Calculated properties

With PBE+D3(BJ), we obtain for a Cu_Zn center in a sheet of zinc indium sulfide (+1.2% in-plane biaxial strain, 1 in 4 substituted) (remark: doubtful) a work function φ of 4.33 eV.

Calculations on a Sb_W center in delta-tungsten mononitride (space group P-6m2) (doped with 5.56% antimony) with GGA-PBEsol yield a density of states N(E) averaged over approximately E_F ± 0.4 eV of 0.427 states/eV per atom.

With GGA-PBEsol, we obtain for the (010) surface plane of calcium carbide-II (space group C2/c) (thickness t = 6.1 Å) a calculated direct band gap of 1.671 eV.

With HSE06@PBE, we obtain for the (110) surface plane of chalcopyrite silver aluminum selenide (thickness t = 10.4 Å) an EA of 3.85 eV.

With GGA-PBEsol, we obtain for a neutral Va_Cr center in rutile-type chromium dioxide (24-site supercell) an avg. 1NN radial relaxation around the defect (+ outward, − inward) of 0.173 Å and a displacement d_max of the most displaced host atom of 0.225 Å.

With r²SCAN, we obtain for Mo2WC3 (space group R32) (remark: doubtful: it includes the strain energy of another functional's geometry) a heat of formation of -0.21 eV atom⁻¹.

With HSE, we obtain for a sheet of ordered WSe1.5S0.5 (space group Cm) (thickness 1 layer) a calculated band gap E_g of 2.24 eV.

With GGA-PBEsol, we obtain for the (010) surface of Cd2Zn2Se3Te (space group Cm) (4.2 Å film) an EA of 3.44 eV.

With GGA-PBEsol, we obtain for the (100) surface of MnP-type NiSi (space group Pnma) (10.2 Å film) a work function φ of 4.89 eV. As measured, NiSi (Pnma) has a work function of 4.84 eV (approximate value).

With DFT-LDA, we obtain for a neutral Rh_P center in antifluorite dirhodium phosphide (24-site supercell) a density of states N(E) averaged over approximately E_F ± 0.4 eV of 0.571 states/eV per atom.

With GGA-PBEsol, we obtain for cubic strontium hafnate a frequency of the highest optical mode at Γ in the computed cell of 878.2 cm⁻¹.

Calculations on a sheet of FeNbSe4 (space group Cm) (5 monolayers) with PBE+D3(BJ) (remark: doubtful) yield a cleaving energy of 0.54 J/m^2.

Calculations on the (110) surface of K2NaAlF6 (space group Fm-3m) (8.6 Å film) with r²SCAN yield a nearest-neighbor distance averaged over all atoms of 2.019 Å, a height difference between the highest and lowest nuclei in the film of 8.066 Å and a minimum interatomic distance of 1.751 Å.

With vdW-DF-cx, we obtain for Sr2ZrPbO6 (space group P4/mbm) (remark: doubtful) a directionally averaged hole effective mass (harmonic mean) of 3.123 m_0.

Calculations on gallium phosphide (space group R-3m) (ε_biaxial = +0.75%, strain plane (0001)) with GGA-PBEsol yield a lattice constant a of 3.856 Å and a length of lattice vector c of 19.03 Å.

With PW91, we obtain for the (100) surface plane of IrPtGeSi (space group Pmn2_1) (thickness t = 5.4 Å) a work function φ of 4.66 eV.